Computed values

At the r²SCAN level, trigonal Al2InNAs2 in P3m1 shows a density ρ of 4.597 g cm⁻³, an avg. NN distance rNN of 2.260 Å, a lattice parameter a of 3.799 Å, a unit-cell edge length c of 19.23 Å and a first-shell ⟨d⟩ at the Al site of 2.288 Å.
At the GGA-PBEsol level, tetragonal Ni12PtSn3 in P4/mmm shows a density ρ of 10.66 g cm⁻³, an avg. NN distance rNN of 2.571 Å, a lattice parameter a of 3.665 Å, a unit-cell edge length c of 14.56 Å and a ⟨dNN⟩ (Pt site, 12-fold coordination) of 2.555 Å.